Calculated properties

Within LDA, Se₂SiO₆ (No. 14) (remark: without LO-TO splitting) is found to have a top zone-centre optical mode of 862 cm^-1.